| formula | space group | system | functional | remark | result |
|---|---|---|---|---|---|
| Pt3Fe5 | Cmmm | gallium at the platinum position (next to 8 Fe and 4 Pt), 1 in 12 | DFT (r2SCAN) | - | electronic density of states near the Fermi level (within about 0.4 eV) 0.613 states/eV per atom; spin polarization around the Fermi energy -55.12 %; cell spin magnetic moment 64.2 μB; highest spin moment of any atom 3.192 μB |
| PtNi3Co4W4Ti4 | Immm | - | optPBE-vdW | - | electronic density of states near the Fermi level (within about 0.4 eV) 1.042 states/eV per atom; ΔE_mix vs. Pmmm TiWCoPt and Pmmm TiWCoNi 4.582 meV atom⁻¹ |
| BiIrY | P31m | hafnium at the yttrium position, 1 in 9 | DFT (PBEsol) | - | electronic density of states near the Fermi level (within about 0.4 eV) 0.454 states/eV per atom |
| NbScSi | P4/nmm | - | BEEF-vdW | doubtful: the average over energy may be far from the value at the Fermi level itself, and can even change the other way | electronic density of states near the Fermi level (within about 0.4 eV) 0.797 states/eV per atom |
| Mg4PdAg2 | R-3m | neutral Mg vacancy (7-fold site), 28-atom cell | HISS | - | electronic density of states near the Fermi level (within about 0.4 eV) 0.305 states/eV per atom |
| B27 titanium monosilicide | - | - | hybrid DFT (HSE06) | - | electronic density of states near the Fermi level (within about 0.4 eV) 0.265 states/eV per atom |
| Nb6FeSn2 | P31m | As substituting for Sn, 1 in 6 | DFT (r2SCAN) | - | electronic density of states near the Fermi level (within about 0.4 eV) 0.663 states/eV per atom |
| AlPt4Sc2Si3 | P-4m2 | indium at the silicon position (8-fold site), 1 in 12 | optB88-vdW | - | electronic density of states near the Fermi level (within about 0.4 eV) 0.575 states/eV per atom |
| Ba2TaAs3 | Cmcm | - | DFT (PBEsol) | - | electronic density of states near the Fermi level (within about 0.4 eV) 0.266 states/eV per atom |
| Hf2MgC | P6_3/mmc | neutral hafnium vacancy defect, 32-atom cell | hybrid DFT (HSE06) | - | electronic density of states near the Fermi level (within about 0.4 eV) 0.483 states/eV per atom |
| PdHfGe | Cmc2_1 | - | N12 | - | electronic density of states near the Fermi level (within about 0.4 eV) 0.266 states/eV per atom |
| Hf5Se4 | I4/m | neutral hafnium vacancy defect (12-fold site), 27-atom cell | hybrid DFT (HSE06) | - | electronic density of states near the Fermi level (within about 0.4 eV) 0.403 states/eV per atom |
| Hf4SnGe | P4/mcc | - | TM | - | electronic density of states near the Fermi level (within about 0.4 eV) 0.482 states/eV per atom |
| T′-phase lanthanum cuprate | - | magnesium at the copper position, 1 in 5 | DFT (r2SCAN) | - | electronic density of states near the Fermi level (within about 0.4 eV) 0.080 states/eV per atom |
| HfZr3C2S2 | P3m1 | Se substituting for S (next to 3 Hf and 3 Zr), 1 in 8 | DFT (r2SCAN) | - | electronic density of states near the Fermi level (within about 0.4 eV) 0.220 states/eV per atom |
| Cr3Si-type PtMo3 | - | palladium at the molybdenum position, 4.17% Pd | DFT (LDA) | doubtful | electronic density of states near the Fermi level (within about 0.4 eV) 0.952 states/eV per atom |
| Si2CGe | Pmm2 | boron at the silicon position (site 6 of 6), 1 in 24 | hybrid DFT (HSE06) | - | electronic density of states near the Fermi level (within about 0.4 eV) 0.076 states/eV per atom |
| AgTi4C3 | P6_3/mmc | copper at the silver position, 25% Cu | DFT (r2SCAN) | - | electronic density of states near the Fermi level (within about 0.4 eV) 0.434 states/eV per atom |
| BiSc4Sb2 | I-42d | neutral scandium vacancy defect, 28-atom cell | hybrid DFT (HSE06) | - | electronic density of states near the Fermi level (within about 0.4 eV) 0.759 states/eV per atom |
| NbWSSe3 | Pmn21 | Cl substituting for S, 1 in 4 | rVV10 | - | electronic density of states near the Fermi level (within about 0.4 eV) 0.413 states/eV per atom |
| α-tungsten diphosphide | - | scandium at the tungsten position, 8.33% Sc | DFT (PBEsol) | doubtful: the average over energy may be far from the value at the Fermi level itself, and can even change the other way | electronic density of states near the Fermi level (within about 0.4 eV) 0.315 states/eV per atom |
| In9Ir2Ba | P6/mmm | cobalt at the iridium position, 1 in 4 | DFT (r2SCAN) | - | electronic density of states near the Fermi level (within about 0.4 eV) 0.233 states/eV per atom |
| Ru2Co2Cu4Al7Cd | Imm2 | middle pair | DFT (r2SCAN) | - | electronic density of states near the Fermi level (within about 0.4 eV) 0.299 states/eV per atom |
| Ga4Pt4La3 | C2/m | - | hybrid DFT (HSE06) | - | electronic density of states near the Fermi level (within about 0.4 eV) 0.395 states/eV per atom |